Calculated properties

BaF2 (111), reaction Ba(HCOO)2* → Ba vacancy + Ba(HCOO)2(g) at a top Ba atom (originally bonded to 7 F), A = 1.48 nm² per surface cell by ωB97M-V//r2SCAN+rVV10 (remark: not checked against measurements) -> desorption energy of the etch product 5.38 eV
fluorine-terminated m-ZrO2(-111) with a F surface density of 18.0 nm⁻², reaction ZrH3* + F* → Zr vacancy + ZrH3F(g) at a top Zr atom (originally bonded to 6 F; already out on the surface, 6.4 Å from its lattice site), with surface reconstruction, 1.33 nm² surface cell by ωB97M-V//r2SCAN+rVV10 (remark: not checked against measurements; includes a rearrangement of the surface; the surface has many rebuilt forms, and lower ones may exist; the surface is metastable, as it has a lower form) -> desorption energy of the etch product 3.62 eV